Computed values

Calculations on bcc Mo bicrystal containing interstitial O at an asymmetric Σ75 boundary, (3 4̄ 0)∥(2 1̄1 10), misoriented by 52.2° (site no. 2 of 142 in order of increasing energy from a machine-learning potential, 0.67 solutes per nm²) with r2SCAN (remark: not checked against measurements) yield an E_seg relative to the most stable site in bulk Mo (negative if bound) of -2.61 eV.